DFT results

At the rev-vdW-DF2 level, CH3N(CH3)NH* on the N-terminated ε-TaN(10-11) surface (remark: this method missed its lab check) shows a formation energy (against CH4(g), NH3(g) and H2(g)) of 0.86 eV.
At the rev-vdW-DF2 level, N* on EtCp-precovered Ru(0001) (1.9 EtCp/nm²) (periodic surface cell of 1.59 square nanometres) (remark: this method missed its lab check on clean surfaces) shows a formation energy (against NH3(g) and H2(g)) of -0.30 eV.
According to RPBE//rev-vdW-DF2, cyclo-CCCHCHCHCH adsorbed on Mo(321) (remark: the same calculation in rev-vdW-DF2 missed its lab check) has a formation energy (against CH4(g) and H2(g)) of 6.81 eV.
According to hybrid DFT (HSE06), one N atom replacing one O atom in a-InGaZnO4 (mean over sites, EF = Ec, versus ½N2 and ½O2) (remark: a learned potential made the glass; not checked against measurements, and a related check on crystals missed) has a formation energy (charge +1) of 5.73 eV and a formation energy (charge -1) of 3.87 eV.
At the optB88-vdW//rev-vdW-DF2 level, RhI adsorbed on Rh(111) (remark: the same calculation in rev-vdW-DF2 missed its lab check) shows a formation energy (against Rh(s), HI(g) and H2(g)) of -0.79 eV.
At the r²SCAN+rVV10//rev-vdW-DF2 level, Ni/Si-terminated NiSi(111) with adsorbed SiF (remark: the same calculation in rev-vdW-DF2 missed its lab check) shows a formation energy (against HF(g), SiH4(g) and H2(g)) of -2.28 eV.
At the hybrid DFT (HSE06) level, interstitial F in amorphous In-Ga-Zn-O with an In:Ga:Zn atomic ratio of 1:1:4 (site where it relaxes to a fluoride ion in the -1 charge state, F coordinated to two Zn (2.02, 2.07 Å) and one In (2.23 Å), Fermi level at the CBM, referenced to ½F2) (remark: a learned potential made the glass; not checked against measurements; one site in one model) shows a formation energy (charge -1) of -3.16 eV.
According to rev-vdW-DF2, chain-C6 adsorbed on Ir(111) (chain-C6: a chain of bare carbon atoms) (remark: this method missed its lab check) has a formation energy (against CH4(g) and H2(g)) of 10.26 eV.